DFT results

| Crystal | Symmetry | System | Functional | Work function [eV] | experiment |
|---|---|---|---|---|---|
| (111) triclinic ruthenium tetraphosphide surface | - | P-terminated, with P and Ru beneath | r²SCAN | 5.15 | - |
| (01-12) gray arsenic surface | R-3m | As-terminated, with As beneath | r²SCAN+rVV10 | 4.34 | As (R-3m): work function = 3.75 eV (polycrystal, not well substantiated, photoelectric) |